Calculated properties

formula & system & theory & remark & Ta 4f7/2 core-level binding energy relative to E_F (calibrated against one experimental peak) [eV] & Ta 4f7/2 binding energy shift relative to the substrate peak [eV] \\
\hline
clean Ta(110) & surface Ta atom (bonded to 10 Ta, and to 3 C and N of the adsorbate; 0.1 Å above the adsorbate-free surface's top heavy atom) beside intact adsorbed pyridine, coverage 0.81 per nm² & PBEsol ΔSCF on r2SCAN+rVV10 geometries & its lab check passed, but had no case like this & 22.13 & 0.57 \\